First-principles data

DD-RSH-CAM with spin-orbit coupling gives Ag₃Cu₃P₂S₈ in P1 a computed DD-RSH-CAM minimum direct gap minus fundamental gap of 0.17 eV.